DFT results

DFT (r2SCAN) run on Ti3Nb2Ge3 (Cm), interstitial He finished: Eb of one added He atom = -1.83 eV, ΔV_rel(He_i) = 3.9 Å^3, change in total magnetic moment of the cell on adding one He atom = 0.00 μ_B
DFT (r2SCAN) run on hexagonal pentaniobium trisilicide (Nb5Si3) (P63/mcm), interstitial He atom finished: Eb of one added He atom = -2.06 eV, ΔV_rel(He_i) = 3.8 Å^3, change in total magnetic moment of the cell on adding one He atom = 0.00 μ_B
DFT (r2SCAN) run on hexagonal pentavanadium trisilicide, interstitial He atom finished: Eb of one added He atom = -2.98 eV, ΔV_rel(He_i) = 9.6 Å^3, change in total magnetic moment of the cell on adding one He atom = 3.46 μ_B
DFT (r2SCAN) run on orthorhombic NiSiY (Pnma), interstitial He atom finished: Eb of one added He atom = -1.96 eV, ΔV_rel(He_i) = 6.3 Å^3, change in total magnetic moment of the cell on adding one He atom = 0.00 μ_B
DFT (r2SCAN) run on hexagonal Ga3Ti5 (P63/mcm), interstitial He atom finished: Eb of one added He atom = -1.97 eV, ΔV_rel(He_i) = 6.6 Å^3, change in total magnetic moment of the cell on adding one He atom = -1.64 μ_B
DFT (r2SCAN) run on orthorhombic magnesium metasilicate (MgSiO3) (C2221), interstitial He atom finished: Eb of one added He atom = -0.36 eV, ΔV_rel(He_i) = 4.4 Å^3, change in total magnetic moment of the cell on adding one He atom = 0.00 μ_B
DFT (r2SCAN) run on C40 vanadium disilicide (P6222), interstitial He atom finished: Eb of one added He atom = -5.05 eV, ΔV_rel(He_i) = 10.9 Å^3, change in total magnetic moment of the cell on adding one He atom = -1.49 μ_B
DFT (r2SCAN) run on orthorhombic C2TaY (Pnma), interstitial He atom finished: Eb of one added He atom = -2.47 eV, ΔV_rel(He_i) = 6.2 Å^3, change in total magnetic moment of the cell on adding one He atom = 0.00 μ_B
DFT (r2SCAN) run on cubic Al4Nb4Ni7 (P-43m), interstitial He atom finished: Eb of one added He atom = -2.07 eV, ΔV_rel(He_i) = 3.9 Å^3, change in total magnetic moment of the cell on adding one He atom = 0.00 μ_B
DFT (PBEsol) run on Y2Al5C5 (P-6m2), interstitial He finished: Eb of one added He atom = -0.93 eV, ΔV_rel(He_i) = 3.5 Å^3, change in total magnetic moment of the cell on adding one He atom = 0.00 μ_B